First-principles data

Calculations on I incorporated on the Br sublattice (site 1 of 2) in Ag2 Br6 Ge1 Sn1 (space group R3, no. 146) (1 in 18) with DFT-PBEsol yield a substitutional energy of 0.25 eV.
With DFT-HSE06, we obtain for Ca incorporated on the Gd sublattice in Al2 Gd1 Si2 (space group P-3m1, no. 164) (1 in 6) a substitutional energy of 0.48 eV.
Calculations on a sheet of tolbachite (CuCl2) (space group C2/m) (1 layer) with DFT (LDA) yield a net magnetization of 0.00 μB per atom.
With DFT-HSE06, we obtain for the Al2 Sc3 Zn1 (110) surface (space group P4/mmm, no. 123) (9.3 Å film) a computed E<sub>g</sub> of 0.00 eV.
With TPSSh, we obtain for Si incorporated on the O sublattice (6-fold site) in orthorhombic perovskite potassium niobate (1 in 18) (remark: doubtful: differences from other cells or methods may come from unequal k-meshes, smearings or other settings) a maximum local spin moment of 0.491 μB.
With MS1, we obtain for Nb1 Sn1 Y1 (space group P4/nmm, no. 129) an average DOS within approximately ±0.2 eV of the Fermi level of 0.997 states/eV per atom.
With MACE-MPA-0 (machine-learned potential), we obtain for As1 Au1 Ca1 (space group P-6m2, no. 187) a lowest optical phonon frequency at Γ (imaginary shown as negative) of 48.18 cm⁻¹.
Calculations on a neutral vacancy on the S sublattice (site 5 of 6) in Hf3 S6 Se2 Zr1 (space group P3m1, no. 156) (36-atom cell) with r2SCAN+rVV10 (remark: doubtful) yield a total spin magnetic moment of the cell of 0.240 μB and a maximum local spin moment of 0.021 μB.